compound, system, theory, remark, result
"GaN(10-10), with one NH2 on each top Ga and one H on each top N", "surface N atom (bonded to H and Ga, and to Hf of the adsorbate; level with the adsorbate-free surface's top heavy atom) beside the adsorbed product of the step N-H* + Hf(NMe2)4 → N-Hf(NMe2)3* + HNMe2, coverage 1.01 per nm²", r2SCAN+rVV10, the product may have lower forms, r(N-H) 1.02 angstrom; r(N-Ga) 1.86 angstrom; bond length between surface N and adsorbate Hf 2.09 angstrom
β-Si3N4 (0001) facet functionalized with NH2 at 6.0/nm² and NH at 6.0/nm², "N atom (in a molecule with no bond to the surface; bonded to H, N and C; donating an H bond to N) of intact adsorbed benzotriazole, surface coverage 0.67 nm⁻²", r2SCAN+rVV10, -, r(N-H) 1.04 angstrom; N–N bond length 1.35 angstrom; r(N-C) 1.35 angstrom; H···N hydrogen-bond length (as donor) 1.83 angstrom; z coordinate relative to the highest non-hydrogen atom of the slab without adsorbate 2.0 angstrom
"a-Si2N2O terminated by NH2 (1.7 nm⁻²), OH (3.4 nm⁻²) and NH (3.4 nm⁻²)", "surface N atom (bonded to 2 H and Si, and to C of the adsorbate; donating 2 H bonds to N; 0.6 Å below the adsorbate-free surface's top heavy atom) beside intact adsorbed MeCHO, surface coverage 0.85 nm⁻²", r2SCAN+rVV10, "one small patch, and a learned potential made the glass; the surface is metastable, as it has a lower form; at best metastable, as a reacted form is lower", r(N-H) 1.02 angstrom; r(N-Si) 2.09 angstrom; bond length between surface N and adsorbate C 1.47 angstrom; shortest H···acceptor distance for H-bonds donated to N 2.09 angstrom